Computed values

K<sub>2</sub>SeBr<sub>6</sub> (#225), (001) biaxial strain, ε = -0.5% by DFT-PBEsol => mean electron effective mass 0.31 electron masses
YPt3B (R-3m) by DFT-r2SCAN => density of states within about 0.2 eV of the Fermi level 0.433 states/eV per atom
Al<sub>3</sub>In<sub>3</sub>PAs<sub>5</sub> (#156) by DFT-HSE06 => calculated band gap 1.48 eV
SnGeTe<sub>2</sub> (#166), (0001)-plane biaxial strain: +3.6%, cell clamped out of plane by PBE0 => calculated band gap 1.05 eV
SnTiS<sub>2</sub>Se<sub>2</sub> (#12), uniaxially strained by +3% along [010] by PBE+D3(BJ) => density of states within about 0.2 eV of the Fermi level 0.268 states/eV per atom, energy relative to the unstrained cell 5.292 meV/atom, uniaxial stress, positive in tension 2.631 GPa
ZnCoO<sub>2</sub> (#8), (001) biaxial strain, ε = -3% by DFT-PBEsol => spin polarisation near the Fermi level -87.66 %, largest spin moment on one atom 2.492 μB, energy relative to the unstrained cell 7.831 meV/atom, mean in-plane stress, positive in tension -3.775 GPa
Li8GeO6 (R-3), +0.8% biaxial strain in the (0001) plane by GLLB-SC (remark: doubtful) => hole mass (harmonic mean over directions) 1.664 m_e
BaN<sub>2</sub> (#15) by PBE+D3 => density of states within about 0.2 eV of the Fermi level 0.484 states/eV per atom
NiSi<sub>2</sub> (#225), (001) biaxial strain, ε = +1% by BLYP => density of states within about 0.2 eV of the Fermi level 0.322 states/eV per atom, mean Fermi velocity 7.311 10⁵ m/s, energy relative to the unstrained cell 0.648 meV/atom, mean in-plane stress, positive in tension 1.032 GPa
AlInP<sub>2</sub> (#115), (001) biaxial strain, ε = +1.6% by GFN1-xTB (tight binding) => lowest optical phonon at the zone centre (negative if imaginary) 71.13 cm⁻¹
Bi<sub>2</sub>Lu<sub>2</sub>AsCl (#156) by DFT (LDA) => density of states within about 0.4 eV of the Fermi level 0.627 states/eV per atom
Fe<sub>2</sub>CaP<sub>2</sub> (#139) by PBE+D2 (remark: doubtful: it includes the strain energy of another functional's geometry) => formation energy -0.95 eV per atom